DFT results

We ran DFT-PBEsol on the V<sub>Si</sub> (q = 0) defect (site 4 of 4) in monoclinic ordered Sn<sub>0.2</sub>Si<sub>0.8</sub>C (Cm, No. 8) (relative to the pure elements, supercell of 30 atoms) and found that its formation energy E<sub>f</sub> is 8.21 eV.
We ran DFT-PBEsol on the H<sub>i</sub> (q = 0) defect in calcite-type GaBO<sub>3</sub> (R-3c, No. 167) (relative to the pure elements, supercell of 40 atoms) and found that its formation energy E<sub>f</sub> is 2.91 eV.
We ran DFT-PBE on the V<sub>Ba</sub> (q = 0) defect in tetragonal BaZrO<sub>3</sub> (I4/mcm, No. 140) (relative to the pure elements, supercell of 30 atoms) and found that its formation energy E<sub>f</sub> is 8.25 eV.
We ran DFT-PBE on the N<sub>i</sub> (q = 0) defect in zeta-Nb<sub>4</sub>C<sub>3</sub> (28-atom simulation cell, Nb-rich chemical potentials) (remark: doubtful: it includes the strain energy of another functional's geometry) and found that its formation energy E<sub>f</sub> is -2.31 eV.